DD-PBE0 on HSE06 geometries gives a substitutional Y impurity at the Ge site (Y(Ge)) in alpha-quartz GeO2 [#152] (charge 0, spin 1/2, about C1 symmetry, nucleus: Ge with 4 O at 1.74 Å, 3.69 Å from the atom with the most spin) (remark: a lower, rearranged state exists; the sign means little, as η is near 1) a quadrupole coupling eQVzz/h of ⁷³Ge of 11.3 MHz.